TPSS predicts that orthorhombic MgZr2O5 in Cmcm (remark: doubtful: it includes the strain energy of another functional's geometry) has a formation energy per atom of -3.30 eV atom⁻¹.

MACE-MPA-0 (machine-learned potential) predicts that TiGeSi2N4O2 in P1 has a formation energy per atom of -1.45 eV atom⁻¹.

PBE gives monoclinic HfWV2O8 in P2 a formation energy per atom of -2.46 eV atom⁻¹.

vdW-DF-cx predicts that trigonal NbWSe2Te2 in P3m1 (remark: doubtful: it includes the strain energy of another functional's geometry) has a formation energy per atom of -0.42 eV atom⁻¹.

PET-MAD-S 1.6 (machine-learned potential) gives trigonal SnPbSi in P3m1 (remark: doubtful: it relaxed to a cell whose proportions differ from the given one's by over 8%) a formation energy per atom of 0.24 eV atom⁻¹.

PBEsol gives rhombohedral BeCd3S3Se in R3m a formation energy per atom of -0.60 eV atom⁻¹.

MACE-MPA-0 (machine-learned potential) gives tetragonal TiWCu2 in P4/mmm a formation energy per atom of 0.15 eV atom⁻¹.

SevenNet-l3i5 (machine-learned potential) predicts that tetragonal LiRu2Tl in I4/mmm has a formation energy per atom of 0.41 eV atom⁻¹.

LDA gives trigonal Tl4Ga4SSe7 in P3m1 (remark: doubtful: it includes the strain energy of another functional's geometry) a formation energy per atom of -0.33 eV atom⁻¹.

PBEsol gives rhombohedral Sn4S7Se in R3m (remark: doubtful: it includes the strain energy of another functional's geometry) a formation energy per atom of -0.42 eV atom⁻¹.

PBEsol gives trigonal Y3Sc2GaN6 in P3m1 (remark: doubtful: it includes the strain energy of another functional's geometry) a formation energy per atom of -1.59 eV atom⁻¹.

PBE predicts that cubic PdSe in Fm-3m has a formation energy per atom of -0.20 eV atom⁻¹.

PBE gives HfTaSe4 in P2/m (remark: doubtful: it includes the strain energy of another functional's geometry) a formation energy per atom of -1.03 eV atom⁻¹.

vdW-DF predicts that tetragonal Ta3W3N4 in P4mm (remark: doubtful: it includes the strain energy of another functional's geometry) has a formation energy per atom of -0.72 eV atom⁻¹.

SevenNet-l3i5 (machine-learned potential) predicts that tetragonal Hf3ZrO8 in I-42m has a formation energy per atom of -3.45 eV atom⁻¹.

PBE gives CuSO4 in Pmn21 (remark: doubtful: it includes the strain energy of another functional's geometry) a formation energy per atom of -0.90 eV atom⁻¹. When CuSO4 (orthorhombic, Pnma) is measured, the formation enthalpy is -769.9 kJ/mol (298 K).

WC gives orthorhombic TaNbN2 in Pmmn (remark: doubtful: it includes the strain energy of another functional's geometry) a formation energy per atom of -1.13 eV atom⁻¹.

PET-OMAD-S (machine-learned potential) predicts that monoclinic CsRbZrBr3I3 in C2 has a formation energy per atom of -1.59 eV atom⁻¹.

r2SCAN predicts that rhombohedral In7PAs6 in R3m (remark: doubtful: it includes the strain energy of another functional's geometry) has a formation energy per atom of -0.38 eV atom⁻¹.

PBEsol gives a sheet of HfTiSe3Te a formation energy per atom of -1.07 eV atom⁻¹.

SCAN gives hexagonal AgSnN in P63mc (remark: doubtful: it includes the strain energy of another functional's geometry) a formation energy per atom of 0.44 eV atom⁻¹.

PBE+U predicts that orthorhombic Eu6O4Cl3Br in Pmn21 has a formation energy per atom of -2.86 eV atom⁻¹.

TPSS gives a sheet of BiPS3 (remark: doubtful: it includes the strain energy of another functional's geometry) a formation energy per atom of -0.15 eV atom⁻¹.

PBE predicts that In2GaAlO6 in P-6m2 (remark: doubtful: it includes the strain energy of another functional's geometry) has a formation energy per atom of -2.03 eV atom⁻¹.